Calculated properties

Q: What does HSE06 on r2SCAN geometries give for diamond (Fd-3m) with N on 3.12% of the C sites (5.5×10²¹ cm⁻³) (periodic array of neutral dopants, at the undoped r2SCAN lattice, site symmetry 3m, no spin-orbit coupling) (remark: not checked against measurements)?
A: The M_tot per dopant is 1 Bohr magnetons, the magnetisation projected onto the N atom is 0.18 Bohr magnetons and the contribution of N's neighbours to the magnetic moment is 0.40 Bohr magnetons.

Task: estimate the LAK on r2SCAN geometries result for α-Ga2O3 (R-3c) doped with Ti on 1.56% of the Ga sites (6.5×10²⁰ cm⁻³) (periodic array of neutral dopants, undoped r2SCAN lattice, site symmetry 1, no SOC) (remark: not checked against measurements; another form is close in energy, and other methods may prefer it).
Answer: M_tot per dopant 1 Bohr magnetons, magnetisation projected onto the Ti atom 0.88 Bohr magnetons and contribution of Ti's neighbours to the magnetic moment -0.01 Bohr magnetons

Q: What does r2SCAN on r2SCAN+rVV10 geometries give for 2H-MoTe2 (space group P63/mmc) with N replacing 1.56% of the Te atoms (4.1×10²⁰ cm⁻³) (layered bulk, neutral dopants in a periodic supercell, undoped r2SCAN+rVV10 lattice parameters, without SOC) (remark: not checked against measurements; its carriers are neither clearly free nor bound)?
A: The M_tot per dopant is 0.88 Bohr magnetons, the magnetisation projected onto the N atom is 0.11 Bohr magnetons and the contribution of N's neighbours to the magnetic moment is -0.04 Bohr magnetons.

Task: estimate the HSE06 on r2SCAN geometries result for bulk AlAs (F-43m) in which Sn substitutes for 6.25% of the Al (N_Sn = 1.4×10²¹ cm⁻³) (neutral dopants in a periodic supercell, undoped r2SCAN lattice parameters, without SOC) (remark: not checked against measurements; unreliable, as the coarse k-mesh may polarize the carriers falsely).
Answer: M_tot per dopant 0.74 Bohr magnetons, magnetisation projected onto the Sn atom 0.07 Bohr magnetons and contribution of Sn's neighbours to the magnetic moment 0.08 Bohr magnetons

Q: What does TASK on r2SCAN geometries give for Ga-site-doped GaP (F-43m) with 7.7×10²⁰ C atoms per cm³ (3.12% of that sublattice) (neutral dopants in a periodic supercell, undoped r2SCAN lattice parameters, without SOC) (remark: not checked against measurements)?
A: The M_tot per dopant is 0.49 Bohr magnetons, the magnetisation projected onto the C atom is 0.08 Bohr magnetons and the contribution of C's neighbours to the magnetic moment is 0.11 Bohr magnetons.

Q: What does HSE06 on r2SCAN geometries give for Zn2SnO4 (P4122) with Mo at 1.5×10²¹ cm⁻³ on 6.25% of Zn sites (dopants: neutral and periodic, site neighbors: 6 O, lattice: undoped r2SCAN, SOC: off) (remark: not checked against measurements; unreliable, as the coarse k-mesh may polarize the carriers falsely)?
A: The M_tot per dopant is 3.24 Bohr magnetons, the magnetisation projected onto the Mo atom is 2.54 Bohr magnetons and the contribution of Mo's neighbours to the magnetic moment is 0.11 Bohr magnetons.

Q: What does HSE06 on r2SCAN geometries give for In:CdS in the wurtzite (P6₃mc) phase at [In] = 1.2×10²¹ cm⁻³ (6.25% of the Cd sites) (neutral dopants in a periodic supercell, lattice constants fixed at the undoped r2SCAN+rVV10 values, without SOC) (remark: not checked against measurements; unreliable, as the coarse k-mesh may polarize the carriers falsely)?
A: The M_tot per dopant is 0.70 Bohr magnetons, the magnetisation projected onto the In atom is 0.15 Bohr magnetons and the contribution of In's neighbours to the magnetic moment is 0.18 Bohr magnetons.

Q: What does DFT-r2SCAN give for Al-site-doped AlN (P63mc, [Ge]/([Ge]+[Al]) = 2.78%, N_Ge = 1.3×10²¹ cm⁻³) (neutral dopants in a periodic supercell, undoped r2SCAN lattice parameters, without SOC) (remark: not checked against measurements)?
A: The M_tot per dopant is 1 Bohr magnetons, the magnetisation projected onto the Ge atom is 0.25 Bohr magnetons and the contribution of Ge's neighbours to the magnetic moment is 0.45 Bohr magnetons.

Task: estimate the DFT-r2SCAN result for bulk AlAs (F-43m) in which O substitutes for 6.25% of the As (N_O = 1.4×10²¹ cm⁻³) (periodic doping, neutral charge state, lattice vectors held at pristine r2SCAN values, 3m symmetry at the dopant, SOC off) (remark: not checked against measurements).
Answer: M_tot per dopant 1 Bohr magnetons, magnetisation projected onto the O atom 0.06 Bohr magnetons and contribution of O's neighbours to the magnetic moment 0.17 Bohr magnetons

Task: estimate the HSE06 on r2SCAN geometries result for Cd-site-doped CdTe (F-43m) with 9.0×10²⁰ Cu atoms per cm³ (6.25% of that sublattice) (neutral dopants in a periodic supercell, lattice constants fixed at the undoped r2SCAN+rVV10 values, without SOC) (remark: not checked against measurements; unreliable, as the coarse k-mesh may polarize the carriers falsely).
Answer: M_tot per dopant 1 Bohr magnetons, magnetisation projected onto the Cu atom 0.12 Bohr magnetons and contribution of Cu's neighbours to the magnetic moment 0.36 Bohr magnetons

Q: What does LAK on r2SCAN geometries give for Zn-site-doped ZnSe (F-43m) with 3.4×10²⁰ In atoms per cm³ (1.56% of that sublattice) (neutral dopants in a periodic supercell, undoped r2SCAN lattice parameters, without SOC) (remark: not checked against measurements; its carriers are neither clearly free nor bound)?
A: The M_tot per dopant is 0.51 Bohr magnetons, the magnetisation projected onto the In atom is 0.14 Bohr magnetons and the contribution of In's neighbours to the magnetic moment is 0.18 Bohr magnetons.

Task: estimate the DFT-r2SCAN result for α-Ga2O3 (R-3c) doped with Nb on 1.56% of the Ga sites (6.5×10²⁰ cm⁻³) (neutral dopants in a periodic supercell, undoped r2SCAN lattice parameters, without SOC) (remark: not checked against measurements; dopant states pin the Fermi level, so the carrier count is an estimate).
Answer: M_tot per dopant 1.89 Bohr magnetons, magnetisation projected onto the Nb atom 1.42 Bohr magnetons and contribution of Nb's neighbours to the magnetic moment 0.05 Bohr magnetons

Q: What does TASK on r2SCAN+rVV10 geometries give for 2H-WSe2 (P63/mmc) with Re on 3.12% of the W sites (5.0×10²⁰ cm⁻³) (bulk layered crystal, periodic array of neutral dopants, at the undoped r2SCAN+rVV10 lattice, site symmetry mm2, no spin-orbit coupling) (remark: not checked against measurements; another form is close in energy, and other methods may prefer it)?
A: The M_tot per dopant is 1 Bohr magnetons, the magnetisation projected onto the Re atom is 0.53 Bohr magnetons and the contribution of Re's neighbours to the magnetic moment is 0.04 Bohr magnetons.

Q: What does DFT-r2SCAN give for bulk AlP (F-43m) in which C substitutes for 6.25% of the Al (N_C = 1.5×10²¹ cm⁻³) (neutral dopants in a periodic supercell, undoped r2SCAN lattice parameters, without SOC) (remark: not checked against measurements)?
A: The M_tot per dopant is 0.81 Bohr magnetons, the magnetisation projected onto the C atom is 0.11 Bohr magnetons and the contribution of C's neighbours to the magnetic moment is 0.15 Bohr magnetons.

Task: estimate the LAK on r2SCAN geometries result for Pb-doped AlN (P63mc, 2.78% of Al sites substituted, 1.3×10²¹ cm⁻³) (periodic dopants in charge state q = 0, undoped lattice parameters from r2SCAN, w/o SOC) (remark: not checked against measurements).
Answer: M_tot per dopant 1 Bohr magnetons, magnetisation projected onto the Pb atom 0.25 Bohr magnetons and contribution of Pb's neighbours to the magnetic moment 0.60 Bohr magnetons

Q: What does LAK on r2SCAN geometries give for gallium-doped diamond (Fd-3m, 1.56% of C sites substituted, 2.8×10²¹ cm⁻³) (neutral dopants in a periodic supercell, undoped r2SCAN lattice parameters, without SOC) (remark: not checked against measurements; its carriers are neither clearly free nor bound)?
A: The M_tot per dopant is 0.18 Bohr magnetons, the magnetisation projected onto the Ga atom is 0.03 Bohr magnetons and the contribution of Ga's neighbours to the magnetic moment is 0.06 Bohr magnetons.

Task: estimate the TASK on r2SCAN geometries result for In-site-doped InAs (F-43m) with 5.6×10²⁰ Mn atoms per cm³ (3.12% of that sublattice) (neutral dopants in a periodic supercell, lattice constants fixed at the undoped r2SCAN+rVV10 values, without SOC) (remark: not checked against measurements).
Answer: M_tot per dopant 4.12 Bohr magnetons, magnetisation projected onto the Mn atom 4.36 Bohr magnetons and contribution of Mn's neighbours to the magnetic moment -0.25 Bohr magnetons

Task: estimate the LAK on r2SCAN geometries result for zinc-blende SiC (3C, F-43m) with 3.12% Mn substitution on the C sublattice (1.5×10²¹ dopants/cm³) (neutral-dopant supercell, cell held at the pristine r2SCAN lattice, mirror-only site symmetry, spin-orbit coupling omitted) (remark: not checked against measurements; another form is close in energy, and other methods may prefer it).
Answer: M_tot per dopant 1 Bohr magnetons, magnetisation projected onto the Mn atom 1.28 Bohr magnetons and contribution of Mn's neighbours to the magnetic moment -0.15 Bohr magnetons

Q: What does HSE06 on r2SCAN geometries give for bulk BP (F-43m) in which O substitutes for 3.12% of the P (N_O = 1.3×10²¹ cm⁻³) (periodic doping, neutral charge state, lattice vectors held at pristine r2SCAN values, 3m symmetry at the dopant, SOC off) (remark: not checked against measurements)?
A: The M_tot per dopant is 1 Bohr magnetons, the magnetisation projected onto the O atom is 0.03 Bohr magnetons and the contribution of O's neighbours to the magnetic moment is 0.31 Bohr magnetons.

Task: estimate the TASK on r2SCAN+rVV10 geometries result for 2H-MoS2 (space group P63/mmc) with Br replacing 1.56% of the S atoms (5.8×10²⁰ cm⁻³) (bulk layered host, neutral dopants in periodic supercell geometry, lattice held at undoped r2SCAN+rVV10 values, site sym. m, w/o SOC) (remark: not checked against measurements; another form is close in energy, and other methods may prefer it).
Answer: M_tot per dopant 1 Bohr magnetons, magnetisation projected onto the Br atom 0.06 Bohr magnetons and contribution of Br's neighbours to the magnetic moment 0.93 Bohr magnetons

Task: estimate the LAK on r2SCAN geometries result for Mo_Ti-doped cubic SrTiO3 (Pm-3m) at 3.7% Ti-site occupancy (6.2×10^20 cm^-3) (periodic array of neutral dopants, at the undoped r2SCAN lattice, site symmetry 4/mmm, no spin-orbit coupling) (remark: not checked against measurements; another form is close in energy, and other methods may prefer it).
Answer: M_tot per dopant 2 Bohr magnetons, magnetisation projected onto the Mo atom 1.33 Bohr magnetons and contribution of Mo's neighbours to the magnetic moment 0.05 Bohr magnetons

Task: estimate the TASK on r2SCAN geometries result for Si3Ge (P-4m2) with N on 1.04% of the Si sites (3.8×10²⁰ cm⁻³) (ordered alloy, periodic array of neutral dopants, site beside 4 Si, at the undoped r2SCAN lattice, site symmetry m, no spin-orbit coupling) (remark: not checked against measurements; another form is close in energy, and other methods may prefer it).
Answer: M_tot per dopant 1 Bohr magnetons, magnetisation projected onto the N atom 0.05 Bohr magnetons and contribution of N's neighbours to the magnetic moment 0.29 Bohr magnetons

Q: What does r2SCAN on r2SCAN+rVV10 geometries give for HfS2 (P-3m1) with Nb on 11.1% of the Hf sites (1.7×10²¹ cm⁻³) (bulk layered crystal, periodic array of neutral dopants, at the undoped r2SCAN+rVV10 lattice, no spin-orbit coupling) (remark: not checked against measurements; its carriers are neither clearly free nor bound)?
A: The M_tot per dopant is 1 Bohr magnetons, the magnetisation projected onto the Nb atom is 0.60 Bohr magnetons and the contribution of Nb's neighbours to the magnetic moment is 0.01 Bohr magnetons.

Q: What does DFT-r2SCAN give for Ga-site-doped GaN (P63mc, [Hg]/([Hg]+[Ga]) = 2.78%, N_Hg = 1.2×10²¹ cm⁻³) (neutral dopants in a periodic supercell, undoped r2SCAN lattice parameters, without SOC) (remark: not checked against measurements; its carriers are neither clearly free nor bound)?
A: The M_tot per dopant is 1 Bohr magnetons, the magnetisation projected onto the Hg atom is 0.08 Bohr magnetons and the contribution of Hg's neighbours to the magnetic moment is 0.47 Bohr magnetons.

Task: estimate the LAK on r2SCAN+rVV10 geometries result for γ-InSe (R3m) with 3.12 % of the Se atoms substituted by N, i.e. 5.3×10²⁰ N per cm³ (bulk layered crystal, charge-neutral dopants in a periodic supercell, site adjacent to 3 In (upper half of its layer in z), lattice of the undoped host from r2SCAN+rVV10, local symmetry 3m, spin-orbit omitted) (remark: not checked against measurements; another form is close in energy, and other methods may prefer it; its carriers are neither clearly free nor bound).
Answer: M_tot per dopant 0.97 Bohr magnetons, magnetisation projected onto the N atom 0.40 Bohr magnetons and contribution of N's neighbours to the magnetic moment -0.04 Bohr magnetons